Computed values

Task: estimate the r2SCAN meta-GGA result for KCo5S8 (space group C2/m).
Answer: number of electrons in occupied 3p states per K atom 6.0, DOS-weighted average of E − E_VBM over occupied K 3p states -14.32 eV, number of electrons in occupied 3d states per Co atom 7.7, DOS-weighted average of E − E_VBM over occupied Co 3d states -1.93 eV, number of electrons in occupied 3p states per S atom 4.6 and DOS-weighted average of E − E_VBM over occupied S 3p states -3.88 eV

Task: estimate the r2SCAN meta-GGA result for HfZr2Sn (space group P4/mmm).
Answer: number of electrons in occupied 5p states per Sn atom 3.1 and band center ε_5p − E_F of occupied Sn states -3.14 eV

Q: What does r²SCAN+rVV10 give for Y5Al2Sb2 (space group Cmce)?
A: The number of electrons in occupied 5p states per Sb atom is 3.9 and the band center ε_5p − E_F of occupied Sb states is -2.84 eV.

Q: What does r²SCAN+U give for Cu2MnZr8(PO4)12 (space group P-1)?
A: The number of electrons in occupied 3d states per Cu atom is 9.7, the DOS-weighted average of E − E_VBM over occupied Cu 3d states is -0.48 eV, the number of electrons in occupied 3d states per Mn atom is 5.1, the DOS-weighted average of E − E_VBM over occupied Mn 3d states is -4.28 eV, the number of electrons in occupied 4d states per Zr atom is 1.7 and the DOS-weighted average of E − E_VBM over occupied Zr 4d states is -5.94 eV.

Q: What does r²SCAN+U give for MgMnV(PO4)2F2 (space group P1)?
A: The number of electrons in occupied 3d states per Mn atom is 5.1, the DOS-weighted average of E − E_VBM over occupied Mn 3d states is -2.30 eV, the number of electrons in occupied 3d states per V atom is 2.8, the DOS-weighted average of E − E_VBM over occupied V 3d states is -4.40 eV, the number of electrons in occupied 3p states per P atom is 1.0 and the DOS-weighted average of E − E_VBM over occupied P 3p states is -6.71 eV.

Task: estimate the r2SCAN meta-GGA result for Ni8GaAs2 (space group C2/m).
Answer: number of electrons in occupied 3d states per Ni atom 8.9, band center ε_3d − E_F of occupied Ni states -1.87 eV, number of electrons in occupied 4s states per Ga atom 1.3, band center ε_4s − E_F of occupied Ga states -7.73 eV, number of electrons in occupied 4p states per Ga atom 2.6 and band center ε_4p − E_F of occupied Ga states -4.02 eV

Task: estimate the r2SCAN meta-GGA result for Tl2SnF6 (space group P-3m1).
Answer: number of electrons in occupied 5p states per Sn atom 0.7, DOS-weighted average of E − E_VBM over occupied Sn 5p states -3.90 eV, number of electrons in occupied 2p states per F atom 5.6 and DOS-weighted average of E − E_VBM over occupied F 2p states -2.37 eV

Q: What does r2SCAN meta-GGA give for ZrFeAs2 (space group P4/nmm)?
A: The number of electrons in occupied 4p states per As atom is 3.7 and the band center ε_4p − E_F of occupied As states is -4.60 eV.

Q: What does r2SCAN meta-GGA give for Ru3Al2Sn (space group P4/mmm)?
A: The number of electrons in occupied 5p states per Sn atom is 2.4 and the band center ε_5p − E_F of occupied Sn states is -4.54 eV.

Task: estimate the r2SCAN meta-GGA result for Sc5NbGa6 (space group C2/m).
Answer: number of electrons in occupied 4p states per Ga atom 2.4 and band center ε_4p − E_F of occupied Ga states -2.75 eV

Task: estimate the r2SCAN meta-GGA result for Cu2Au8Sn (space group Cmmm).
Answer: number of electrons in occupied 5p states per Sn atom 2.9 and band center ε_5p − E_F of occupied Sn states -4.57 eV

Task: estimate the r2SCAN meta-GGA result for Ca2Mg3Au9 (space group C222).
Answer: number of electrons in occupied 5d states per Au atom 9.8 and band center ε_5d − E_F of occupied Au states -4.62 eV